tBuNH2 adsorbed on bare monoclinic HfO2(-111), coverage 0.76 per nm², intact by r2SCAN+rVV10 -> closest bonding distance of adsorbate N to surface Hf 2.36 Å, closest H···O hydrogen-bonding contact, adsorbate N-H as donor 2.02 Å, largest adsorption-induced change in C-N bond length 0.024 Å, largest adsorption-induced change in N-H bond length 0.017 Å